Calculated properties

Experimentally, SrHfO3 (cubic perovskite, Pm-3m) at ambient pressure has a band gap of 6.1 eV. Calculations on cubic SrHfO3 (space group Pm-3m) (at 2 GPa) with GW (G0W0 from PBE) yield a computed band gap of 5.52 eV.

Calculations on TaNb2VO10 (space group Pm) (under 8 GPa pressure) with PBE+U yield a hole mass (harmonic mean over directions) of 2.185 m_e.

With GFN1-xTB (tight binding), we obtain for TaMo3S8 (space group Imm2) (-1% uniaxial strain along [010]) a density of states within about 0.4 eV of the Fermi level of 0.320 states/eV per atom.

With PBEsol, we obtain for IrCo2NiPt4 (space group P4/mmm) a volume of 13.5 Å³/atom.

With PBE0@PBE, we obtain for a 2D form of TlTeCl an ionization energy of 7.40 eV.

Calculations on SrZnO2 (space group P3m1) (under 0.5 GPa pressure) with LDA (remark: doubtful) yield a hole mass (harmonic mean over directions) of 5.677 m_e.

With WC, we obtain for ordered Mg0.375Cd0.5Hg0.125Se (space group Pm) (remark: doubtful: it includes the strain energy of another functional's geometry) a formation energy of -0.75 eV/atom.

In experiments on TiO2 (anatase, I41/amd), the electron mass is 1 m_e (smallest effective mass, slightly oxygen-deficient). Calculations on fluorite TiO2 (space group Fm-3m) with PBEsol yield a mean electron effective mass of 0.68 m_e.

With PBEsol, we obtain for PbHgTe2 (space group P-4m2) a density of 6.817 g/cm³, a mean distance to the nearest neighbour of 2.912 Å, a lattice constant a of 4.760 Å, a lattice constant c of 7.129 Å and a mean distance from the Pb site to its 4 nearest neighbours of 3.112 Å.

Calculations on a 2D form of PtSe2 (uniaxial ΔL/L0 = +1% along the in-plane direction orthogonal to a shortest lattice vector) with LAK (remark: doubtful) yield a mean electron effective mass of 0.32 m_e.

With r2SCAN0, we obtain for Pb5Se3Te2 (space group C2/m) (-0.8% biaxial strain in the (0001) plane) a computed smallest direct gap of 1.640 eV.

With MACE-MPA-0 (machine-learned potential), we obtain for Ag2CuSn (space group Pm) a lowest optical phonon at the zone centre (negative if imaginary) of 49.16 cm⁻¹.

Calculations on antifluorite Rb2Se (ε_biax = +2.4% in the (110) plane) with GW (G0W0 from PBE) yield a computed smallest direct gap of 3.391 eV.

With PBE+D3(BJ), we obtain for ordered W0.5Mo0.5S1.5Te0.5 (space group P3m1) a volume of 18.8 Å³/atom.

Calculations on ordered In0.75Ga0.25As (space group R3m) (ε_[0001] = +1.2%, uniaxial) with PET-OMAD-S (machine-learned potential) yield a volume of 27.1 Å³/atom.

Calculations on ordered Hg0.5Zn0.5Te (space group C2/m) with r2SCAN+D3(BJ) yield a computed smallest direct gap of 0.202 eV.

With LDA, we obtain for rock-salt InN (space group Fm-3m) a shear modulus (Hill average) of 109.8 GPa, a Young's modulus (Hill average) of 276.1 GPa, an elastic constant C11 of 306.6 GPa, an elastic constant C12 of 130.9 GPa and an elastic constant C44 of 127.5 GPa.

With PET-OMat-S (machine-learned potential), we obtain for NaAgClBr (space group R3m) a formation energy of -1.15 eV/atom.

With r²SCAN, we obtain for Ti2W3 (space group Fmmm) (ε_biax = -0.75% in the (010) plane) a volume of 15.9 Å³/atom.

Calculations on MoAl2 (space group Cmmm) with AM05 yield a density of states within about 0.2 eV of the Fermi level of 0.716 states/eV per atom.

With LDA, we obtain for ordered Si0.5Ge0.5 (space group Ama2) a lowest optical phonon at the zone centre (negative if imaginary) of 72.08 cm⁻¹.

With PBE, we obtain for ordered AlP0.25As0.375Sb0.375 (space group P3m1) (remark: doubtful: the gap is so narrow that the bands may be crossed or inverted) a computed band gap of 0.13 eV.

With r²SCAN, we obtain for ordered Mg0.5Zn0.5SiO3 (space group Cm) a mean electron effective mass of 0.39 m_e.

With PBEsol, we obtain for TiAl (space group P-6m2) a volume of 16.2 Å³/atom.